Calculated properties

Crystal; System; Method; Remark; per-cell infrared absorption intensity for light polarized normal to the surface [km/mol]
α-cristobalite SiO2(101) with 4.9 single silanols per nm²; "band of the Si-O stretch of O bonded to Hf and Si (mixed with the Hf-O stretch of O bonded to Hf and Si; one mode per cell) at the reacting site after the step O-HfBr3* + H2O → O-HfBr2(OH)* + HBr (earlier: HfBr4 binds at O-H and loses Br as HBr), 1.6 nm² cell"; rev-vdW-DF2; "not checked against measurements; the product may have lower forms"; 340